Computed values

titanium solute at the Σ9 (114)[1-10] coincidence-site-lattice symmetric tilt boundary in bcc tungsten, most open W substitutional site, solute coverage 1/0.85 nm⁻²; r2SCAN (remark: this method missed its lab check); solute segregation energy, referenced to a substitutional site in bulk W (negative values favour segregation): -0.48 eV